Calculated properties

crystal & case & method & remark & Ge-O distance at the transition state (a bond that the reaction forms) [Å] & Si-H distance at the transition state (a bond that the reaction forms) [Å] & scissile O–H bond length in the transition structure [Å] & scissile Ge–Si bond length in the transition structure [Å] & lower-bound value of the transition structure's imaginary frequency [1/cm] \\
\hline
H/Si0.5Ge0.5(100)-(2×1) at a coverage of one H on each dimer atom & etch step (*Ge)(*Si)(*SiH)GeH + H2O(g) → (*Ge)(*SiH)GeH(OH) + *SiH (H2O breaking the Ge-Si back bond), at the Ge that starts bonded to H at 1.54, Si at 2.40, Si at 2.46 and Ge at 2.44 Å, whose 2.40 Å bond breaks, 1.22 nm² cell & r2SCAN+rVV10 & one random arrangement of the alloy & 1.97 & 1.93 & 1.11 & 3.40 & 227 \\